First-principles data

[r2SCAN+rVV10] a free-standing (111) film of 8 cation layers cut from polar orthorhombic (Pca21) Hf0.5Zr0.5O2, polar axis c, Hf and Zr in alternate planes, with 1 × (F⁻ added on the positive face and O replaced by F on the negative face) per 45 Å² cell (remark: not checked against measurements; the k-mesh can miss a band edge): ionization potential (IP) on the positive-polarization side = 7.41 eV, IE of the P⁻ face = 6.69 eV, electron affinity of the positive polar surface = 3.34 eV, electron affinity (negative polarization face) = 2.63 eV, calculated bandgap energy (counting any surface states) = 4.07 eV
[one-shot HSE06 on r2SCAN+rVV10 orbitals and geometries] freestanding ZrO2 membrane with (101) faces and 10 cation layers, derived from the tetragonal P42/nmc polymorph, indexing cell: 3.6 × 3.6 × 5.2 Å, adsorbates: none (remark: not checked against measurements; the k-mesh can miss a band edge): ionization energy averaged over both surfaces = 7.89 eV, E_vac − E_CBM averaged over both faces = 2.46 eV, calculated bandgap energy (counting any surface states) = 5.44 eV
[one-shot HSE06 on r2SCAN+rVV10 orbitals and geometries] free-standing (010) slab of polar orthorhombic (Pca21) HfO2 with 6 cation layers, unpassivated film, in-plane lattice biaxially strained by +3%, c is the polar axis (remark: this method missed its lab check; it may have no barrier to the lower form; only metastable; the k-mesh can miss a band edge): depth of the bulk valence band maximum below the average of the two surface vacuum levels = 8.76 eV